Calculated properties

r2SCAN gives In2MnMoO6 (space group R3) a density of 6.541 g/cm^3, an average nearest-neighbor distance of 2.071 angstrom, an a of 5.420 angstrom, a c-axis length of 14.27 angstrom and a mean separation ⟨d⟩ between indium and its 6 closest neighbors of 2.203 angstrom.
r2SCAN predicts that SrYPb6 intermetallic (space group Fm-3m, no. 225) has a density of 9.851 g/cm^3, an average nearest-neighbor distance of 3.484 angstrom, an a of 9.855 angstrom, a mean separation ⟨d⟩ between yttrium and its 12 closest neighbors of 3.484 angstrom and a mean separation ⟨d⟩ between strontium and its 12 closest neighbors of 3.484 angstrom.
r2SCAN gives Ni6CuAgSnPb11 (space group Pm) a density of 11.06 g/cm^3, an average nearest-neighbor distance of 2.694 angstrom, an a of 7.725 angstrom, a b of 4.396 angstrom, a c-axis length of 13.15 angstrom and a β angle of the conventional unit cell of 100.9 degrees.
HSE06 predicts that Zn2Li2Rb2TeS3 (space group C2, no. 5) has a density of 3.688 g/cm^3, an average nearest-neighbor distance of 2.654 angstrom, an a of 5.823 angstrom, a b of 14.29 angstrom, a c-axis length of 5.836 angstrom and a β angle of the conventional unit cell of 91.01 degrees.